r2SCAN+rVV10 predicts that an N atom (in C12H34N4Zr; bonded to 2 C and Zr; one of 2 alike) of reacted Zr(NEtMe)4 (turned into C12H34N4Zr (with H2 from the slab, on O)) on amorphous SiO2 with 4.1 OH per nm² (coverage 0.69 per nm²) (remark: one small patch, and a learned potential made the glass; the surface is metastable, as it has a lower form; other products may be lower) has a minimum bond distance r_min(N–C) of 1.45 Å, a N-C bond length (max) of 1.46 Å, a r(N-Zr) of 2.03 Å and a height z (z = 0 at the top heavy atom of the adsorbate-free surface) of 2.0 Å. r2SCAN+rVV10 gives an N atom (in C6H18N3Ti; bonded to 2 C and Ti, and to Ru of the surface) of the adsorbed product of the step Ti(NMe2)4 → Ti(NMe2)3* + NMe2* on Ru(0001), with a quarter layer of O in hcp hollows (2×2) (coverage 0.99 per nm²) (remark: the product may have lower forms) a minimum bond distance r_min(N–C) of 1.46 Å, a N-C bond length (max) of 1.47 Å, a r(N-Ti) of 2.11 Å, a distance from adsorbate N to the bonded surface Ru atom of 2.21 Å and a height z (z = 0 at the top heavy atom of the adsorbate-free surface) of 1.3 Å. r2SCAN+rVV10 gives an N atom (bonded to 2 C and Sn; accepting an H bond from O) of intact adsorbed Sn(NMe2)4 on amorphous HfO₂ surface with OH at an areal density of 6.7 nm⁻² (surface coverage 0.84 nm⁻²) (remark: one small patch, and a learned potential made the glass; at best metastable, as a reacted form is lower; a bond of the surface opens) a minimum bond distance r_min(N–C) of 1.46 Å, a N-C bond length (max) of 1.47 Å, a r(N-Sn) of 2.11 Å, an accepted H-bond length (H···acceptor, O donor) of 1.53 Å and a height z (z = 0 at the top heavy atom of the adsorbate-free surface) of 0.9 Å. r2SCAN+rVV10 gives an N atom (in C6H18N3Ti; bonded to 2 C and Ti; one of 3 alike) of the adsorbed product of the step Si-H* + Ti(NMe2)4 → Si-Ti(NMe2)3* + HNMe2 on Si(100)-(2×1):H with H–Si–Si–H dimers (surface coverage 0.85 nm⁻²) (remark: the product may have lower forms) a minimum bond distance r_min(N–C) of 1.44 Å, a N-C bond length (max) of 1.45 Å, a r(N-Ti) of 1.88 Å and a height z (z = 0 at the top heavy atom of the adsorbate-free surface) of 3.3 Å.